Computed values

According to LAK, La in place of Si in the a-SiO2 stack between Ru(0001) electrodes, with an added 1.1 O/nm² (in a-SiO2, 4.5 Å from the outermost atomic plane of the electrode at interface 1, coordinated by 4 O, 10.5×10¹³ cm⁻²) (remark: one site in one model; the defect moves or rebonds away from this site; includes another atom's leaving its site) has a defect charge state with EF aligned to the electrode Fermi level of -1 e, a number of electrons transferred from the defect to the electrode (Bader) of -0.63 and a Bader charge of the La atom of 2.20 e.
At the hybrid DFT (HSE06) level, an O vacancy in a stack of monoclinic HfO2(010) between Mo(110) electrodes (6.2 Å from the electrode's outer plane at interface 1, in the monoclinic HfO2, at a site bonded to 3 Hf, 9.4×10¹³ per cm²) (remark: one site in one model; only metastable here; another charge is nearly as low) shows a defect charge state with EF aligned to the electrode Fermi level of 1 e, a number of electrons transferred from the defect to the electrode (Bader) of 0.24 and a nearest Hf-Hf distance spanning the vacancy of 3.51 Å.
According to LAK, oxygen vacancy defect in a monoclinic-phase HfO2(010) capacitor with top and bottom TiN(001) electrodes and 3.7 more oxygen atoms per nm² (N = 9.4×10¹³ cm⁻², m-HfO2 site coordinated to 3 Hf, 6.7 Å from the electrode's outermost plane at interface 1) (remark: one site in one model) has a defect charge state with EF aligned to the electrode Fermi level of 2 e and a number of electrons transferred from the defect to the electrode (Bader) of 1.07.
According to hybrid DFT (HSE06), Al on Hf's site in a stack of amorphous HfO2 between Ti3AlC(001) electrodes (in a-HfO2, 9.1 Å from the outermost atomic plane of the electrode at interface 2, coordinated by 7 O, 7.2×10¹³ cm⁻²) (remark: one site in one model; run without spin) has a defect charge state with EF aligned to the electrode Fermi level of -1 e, a number of electrons transferred from the defect to the electrode (Bader) of -0.14, a minimum bond length at the Al atom (Al–O bond) of 1.82 Å and a Bader charge of the Al atom of 2.58 e.
At the LAK level, La_Ta in the TiN(001)/a-Ta2O5/TiN(001) stack with 5.2 excess O per nm² (in a-Ta2O5, 10.3 Å from the outermost atomic plane of the electrode at interface 1, coordinated by 7 O, 8.6×10¹³ cm⁻²) (remark: one site in one model) shows a defect charge state with EF aligned to the electrode Fermi level of -2 e, a number of electrons transferred from the defect to the electrode (Bader) of -0.57 and a Bader charge of the La atom of 2.24 e.
According to LAK, an O vacancy in a stack of amorphous HfO2 and amorphous SiO2 between TiN(001) electrodes with 1.7 more O per nm² (6.5 Å from the electrode's outer plane at interface 2 (with the amorphous SiO2), in the amorphous SiO2, at a site bonded to 2 Si, 8.6×10¹³ per cm²) (remark: one site in one model) has a defect charge state with EF aligned to the electrode Fermi level of 0.00 e.
According to LAK, H_i in an a-HfO2 stack between TaN(001) electrodes with 4.8 O/nm² in excess (9.6 Å from the electrode's outer plane at interface 1, in the amorphous HfO2, 8.0×10¹³ per cm²) (remark: one site in one model) has a defect charge state with EF aligned to the electrode Fermi level of -1 e, a number of electrons transferred from the defect to the electrode (Bader) of -0.46 and a Bader charge of the H atom of -0.59 e.
According to hybrid DFT (HSE06), La in place of Al in the a-Al2O3 stack between W(110) electrodes, with an added 6.2 O/nm² (in a-Al2O3, 9.5 Å from the outermost atomic plane of the electrode at interface 1, coordinated by 5 O, 8.8×10¹³ cm⁻²) (remark: one site in one model) has a defect charge state with EF aligned to the electrode Fermi level of 0.00 e and a minimum bond length at the La atom (La–O bond) of 2.21 Å.